tetragonal (P42/nmc) ZrO2 with Ca on 3.12% of the cation sites and Nb on 6.25% of the cation sites, stress-free, one quasi-random Zr29Nb2CaO64 cell by r²SCAN+rVV10 (remark: this method missed its lab check) → energy relative to the polar orthorhombic Pca2_1 phase 16.2 meV per formula unit
tetragonal ZrO₂:Si,Ce (P42/nmc, 3.12% Si and 3.12% Ce relative to all cations), stress-free, one quasi-random Zr30SiCeO64 cell by HSE06 on r²SCAN+rVV10 geometries (remark: the same calculation in r2SCAN+rVV10 missed its lab check) → energy relative to the polar orthorhombic Pca2_1 phase -22.3 meV per formula unit
(Sc, H)-codoped Pbcn HfO₂ with 6.25% of the cations replaced by Sc and 3.12% of the anions by H, stress-free, one quasi-random Hf30Sc2O62H2 cell by DFT (PBEsol) (remark: not checked against measurements) → energy relative to the polar orthorhombic Pca2_1 phase 77.3 meV per formula unit
orthorhombic antipolar Hf₀.₅Zr₀.₅O₂ (space group No. 61, Pbca) containing aluminum on 12.5% and molybdenum on 6.25% of its cation sites, stress-free, one quasi-random Hf13Zr13Al4Mo2O64 cell by r²SCAN+rVV10 (remark: not checked against measurements) → energy relative to the polar orthorhombic Pca2_1 phase 30.0 meV per formula unit
antipolar orthorhombic (Pbca) ZrO2 with La on 6.25% of the cation sites and H on 3.12% of the anion sites, stress-free, one quasi-random Zr30La2O62H2 cell by r²SCAN+rVV10 (remark: not checked against measurements) → energy relative to the polar orthorhombic Pca2_1 phase -7.4 meV per formula unit
antipolar orthorhombic (Pbca) Hf0.75Zr0.25O2 with Ge on 3.12% of the cation sites, stress-free, one quasi-random Hf23Zr8GeO64 cell by DFT-LDA (remark: not checked against measurements) → energy relative to the polar orthorhombic Pca2_1 phase -8.5 meV per formula unit
antipolar Pbca phase of HfO₂ with Tb substituted on 18.8% of the cation sites and 4.69% of the O sites vacant for charge compensation, stress-free, one quasi-random Hf26Tb6O61 cell by r²SCAN+rVV10 (remark: not checked against measurements; the polar phase is strongly distorted; a more distorted form of the stress-free antipolar phase is lower) → energy relative to the polar orthorhombic Pca2_1 phase 33.6 meV per formula unit
HfO₂ with the monoclinic P21/c structure and dual cation substitution by Y (6.25%) and W (3.12%), stress-free, one quasi-random Hf29Y2WO64 cell by DFT (PBEsol) (remark: not checked against measurements) → energy relative to the polar orthorhombic Pca2_1 phase -52.3 meV per formula unit